We ran DFT-r2SCAN on As3 Rh4 [Pnma, #62] and found that its bulk modulus is 183 GPa. When half-Heusler LiMgSb is calculated with r²SCAN+rVV10, the energy of formation is -0.7 eV/atom. When Ba2 Cu1 Se3 [Pnma, #62] is calculated with DFT-r2SCAN (remark: the magnetic order is undecided), the largest atomic moment is 0.17 μB, the magnetisation is 0.00 T, the size of the spin polarisation at Fermi level is 0.00 % and the lead of parallel spins over the best other order is -2 meV per magnetic atom. When Au1 Cu1 Ge1 [P4/nmm, #129] is calculated with DFT-r2SCAN, the net moment is 0.0 μB/atom.